DFT results

With revTPSS, we obtain for YNiAl (P-62m) an atomic volume of 17.8 Å3/atom. With HSE06, we obtain for LaRu4P12 (Im-3) an isotropic shear modulus of 115 GPa, an isotropic modulus of elasticity E of 286 GPa, a polycrystalline Poisson's ratio ν of 0.243, an elastic stiffness c11 of 332 GPa, an elastic stiffness c12 of 112 GPa and an elastic stiffness c13 of 112 GPa.